Computed values

BH2 on acac-precovered Rh(111) (1.9 acac/nm²) (1.57 nm² cell, acac: acetylacetonate) was studied in r2SCAN+rVV10//rev-vdW-DF2 (remark: the same calculation in rev-vdW-DF2 missed its lab check on clean surfaces; the slab's lower magnetic state isn't used), where its formation energy referenced to gas-phase BH3 and H2 equals -2.45 eV.